Calculated properties

* cubic Ga₃AlP₄ in P-43m, Au_Al, alloy with ordered site occupancies: DD-RSH-CAM d_min(Au–P), q = +1 2.44 Å, Au dopant offset from the lattice site at q = +1 0.01 Å, d_min(Au–P), q = 0 2.39 Å, Au dopant offset from the lattice site at q = 0 0.15 Å, d_min(Au–P), q = -1 2.41 Å, Au dopant offset from the lattice site at q = -1 0.02 Å